WSc₃C₃ (No. 63) by r²SCAN -> plasma frequency 2.63 eV, rms Fermi velocity 2.63 ×10⁵ m/s, resistivity times mean free path 21.4 ×10⁻¹⁶ Ω m², lowest plasma frequency 1.73 eV, highest plasma frequency 3.81 eV, resistivity times mean free path along best axis 11.5 ×10⁻¹⁶ Ω m²
FeB₄ (No. 194) by r²SCAN -> plasma frequency 4.25 eV, rms Fermi velocity 4.29 ×10⁵ m/s, resistivity times mean free path 12.7 ×10⁻¹⁶ Ω m², lowest plasma frequency 3.93 eV, highest plasma frequency 4.81 eV, resistivity times mean free path along best axis 11.0 ×10⁻¹⁶ Ω m²
Pt₁₂Cr₃Ta (No. 123) by r²SCAN -> plasma frequency 3.69 eV, rms Fermi velocity 2.72 ×10⁵ m/s, resistivity times mean free path 11.8 ×10⁻¹⁶ Ω m², lowest plasma frequency 3.00 eV, highest plasma frequency 3.99 eV, resistivity times mean free path along best axis 10.1 ×10⁻¹⁶ Ω m²
PdBaSi (No. 14) by r²SCAN -> plasma frequency 2.19 eV, rms Fermi velocity 3.53 ×10⁵ m/s, resistivity times mean free path 38.9 ×10⁻¹⁶ Ω m², lowest plasma frequency 1.67 eV, highest plasma frequency 2.60 eV, resistivity times mean free path along best axis 30.1 ×10⁻¹⁶ Ω m²